Calculated properties

Y4Ru3In (space group P4/mmm), Ge substituting for In, 1 in 4 by DFT-r2SCAN -> substitution energy E_sub -0.43 eV